Q: What does r2SCAN give for Hf transport along the Σ11 (113)/[1-10] symmetric tilt grain boundary in face-centred cubic Rh (remark: this method missed its lab check)?
A: The energy of substitutional Hf relative to the lowest-energy Hf configuration there is 0.00 eV and the relative stability of the Hf_Rh–V_Rh pair (energy above the most stable Hf state there) is 0.98 eV.